When the reaction [C2H3O2]* + Hf(NEtMe)4 → NEtMe* + [C2H3O2]Hf(NEtMe)3 (Hf(NEtMe)4 = tetrakis(ethylmethylamido)hafnium) at a full inhibitor layer of acetic acid (bound by AcOH + OH* → C2H3O2* + H2O; 3.4 per nm²), less one molecule per cell, on amorphous SiO2 with 4.1 OH per nm² (1.45 nm² cell, gas at 10 Pa) is calculated with transition-state theory on HSE06-D3(BJ)//r²SCAN+rVV10 (remark: not checked against measurements; from a constrained structure, not a true saddle; one patch of a glass that a learned potential made; the slab has a lower form; with estimated vibrations), the log10 of the net rate per site in s⁻¹, ignoring competing reactions (150 °C) is -7.2, the log10 of the net rate per site in s⁻¹, ignoring competing reactions (250 °C) is -7.4 and the log10 of the net rate per site in s⁻¹, ignoring competing reactions (350 °C) is -7.4.